Simulation summary

According to rVV10, WTe2 [Pnma] has a total energy per atom referenced to the 2H (trigonal prismatic) polymorph of -33.37 meV/atom. At the LDA (VWN) level, WS₂ [Pa3̄] (remark: doubtful: it includes the strain energy of another functional's geometry) shows a total energy per atom referenced to the 2H (trigonal prismatic) polymorph of 652.3 meV/atom.